Simulation summary

According to r²SCAN+rVV10, tetragonal Ba2HFCl2 (space group P-4m2) (remark: doubtful) has a directionally averaged hole effective mass (harmonic mean) of 3.588 m_e. According to MACE-MPA-0 (machine-learned potential), BaZnTe2O7 (space group Ama2) (-1% biaxial strain in the (001) plane) (remark: without LO-TO splitting) has a highest optical phonon frequency at Γ of 745 cm-1. According to PBEsol, L1₁-ordered PtCu (at 9 GPa) has a lowest optical phonon frequency at Γ (imaginary shown as negative) of 123.8 cm-1. At the r2SCAN level, rhombohedral Li7TaO6 (space group R3) (-2.4% uniaxial strain along [0001]) shows a lowest optical phonon frequency at Γ (imaginary shown as negative) of 183.5 cm-1, a ⟨ε∞⟩ of 3.239, a long-wavelength index of refraction (isotropic average) of 1.800 and an optical birefringence (extraordinary minus ordinary) of 0.020. At the PBEsol level, orthorhombic WCoCu (space group Imm2) (remark: without LO-TO splitting) shows a highest optical phonon frequency at Γ of 267 cm-1. According to r²SCAN+rVV10, Ni2Co3Pd (space group P-6m2) has a net magnetization of 1.3 μB per atom. According to PET-OMAD-S (machine-learned potential), orthorhombic Al5N4P (space group Imm2) has a B0 of 160 GPa. According to rSCAN, tetragonal CaPd2P4 (space group I4/mmm) (on the lattice of BaPd2P4) has an average DOS within approximately ±0.2 eV of the Fermi level of 0.252 states/eV per atom. At the AM05 level, orthorhombic Hf3Mn2In (space group Cmmm) shows a formation energy per atom of -0.1 eV atom⁻¹. At the DSH level, trigonal Cd2MnCl6 (space group P-31m) shows a highest spin magnetic moment among all atomic sites of 4.674 μB. According to r2SCAN, orthorhombic CoAg5 (space group Cmmm) (remark: not the ground state) has a D_calc of 10.03 g/cc, a ⟨dNN⟩ of 2.805 Å, a unit cell dimension a of 3.921 Å, a lattice parameter b of 12.28 Å, a lattice parameter c of 4.115 Å and a mean Co-site bond distance (CN = 12) of 2.840 Å. At the mBEEF level, MgCdSi2Sb2As2 (space group C2) shows a directionally averaged hole effective mass (harmonic mean) of 0.232 m_e and an energy relative to the composition-weighted average of MgCdSi2As4 and MgCdSi2Sb4 in their I-4 forms of 26.98 meV/atom. At the RPA@PBEsol level, cubic TiNbMoIr (space group F-43m) (remark: doubtful: it includes the strain energy of another functional's geometry) shows a formation energy per atom of -0.5 eV atom⁻¹. At the PBEsol level, Na2TlInI4 (space group P2/m) shows an atomic volume of 37 Å3/atom. According to PET-OMAD-S (machine-learned potential), chalcopyrite magnesium silicon arsenide has a lowest optical phonon frequency at Γ (imaginary shown as negative) of 66.24 cm-1. At the PET-MAD-S 1.6+D3(BJ) (machine-learned potential) level, tetragonal KNa2VSe4 (space group I-42m) (remark: doubtful: the cell is unstable against strain in DFT) shows a c11 of 48.02 GPa, a c12 of 16.37 GPa, a c13 of 13.93 GPa, a c33 of 28.69 GPa and a c44 of 5.91 GPa. At the LDA level, tetragonal CsRbGeBr2Cl2 (space group I4mm) shows a c13 of 12.69 GPa, a c33 of 50.83 GPa, a c44 of 1.13 GPa, a ν (Hill average) of 0.380, an isotropic aggregate VP of 2.924 km s⁻¹ and an isotropic aggregate VS of 1.289 km s⁻¹. According to LDA, tetragonal V2In (space group I4/mmm) (on the lattice of V2Al) has an average DOS within approximately ±0.2 eV of the Fermi level of 0.677 states/eV per atom and an average vF of 3.463 10⁵ m/s. At the r²SCAN+rVV10 level, rhombohedral Al3BSb4 (space group R3m) shows an average DOS within approximately ±0.2 eV of the Fermi level of 0.029 states/eV per atom. According to HSE06, trigonal Ca3Cd2Cu2As4 (space group P-3m1) has a calculated E_gap of 0.9 eV. According to HSE06, monoclinic MgCd2Se2Te (space group Cm) has a calculated minimum direct band gap of 1.838 eV. According to r²SCAN+D3(BJ), trigonal ordered In0.25Ga0.75Te0.5S0.5 (space group P3m1) (remark: without LO-TO splitting) has a highest optical phonon frequency at Γ of 303 cm-1. At the PBEsol level, tetragonal LiFeCl4 (space group I-4) shows a lowest optical phonon frequency at Γ (imaginary shown as negative) of 46.09 cm-1. According to HSE06, orthorhombic Sr2HfSe4 (space group Pbam) has a calculated E_gap of 1.9 eV. According to WC, tetragonal Ti2WIn (space group P4/mmm) (+3% uniaxial strain along [110], other dimensions held) has an average DOS within approximately ±0.2 eV of the Fermi level of 0.678 states/eV per atom and an average vF of 3.202 10⁵ m/s. According to PBEsol, LaIrAs (space group I41md) (-2% biaxial strain in the (100) plane) (remark: without LO-TO splitting) has a highest optical phonon frequency at Γ of 270 cm-1. According to PBEsol, GaB2Sb3 (space group Imm2) has a calculated E_gap of 0.0 eV. According to r2SCAN, cubic Au3NbTe4 (space group P-43m) has a formation energy per atom of -0.3 eV atom⁻¹. According to PBEsol, Sr2Sn4Sb3As (space group Cm) has an atomic volume of 30 Å3/atom. At the LDA level, ZnIn3BiTe4 (space group P1) shows a calculated E_gap of 0.5 eV. At the PBEsol level, hexagonal Ti2NSb (space group P6_3/mmc) shows a ρph(300 K) in the ab plane of 15.56 μΩ·cm, a c-axis electron-phonon resistivity at 300 K of 19.31 μΩ·cm, a λep of 0.368 and an electron MFP at 300 K of 7.248 nm. At the PBEsol level, cubic ordered TiPtSn0.25Si0.75 (space group P-43m) shows a B0 of 172 GPa.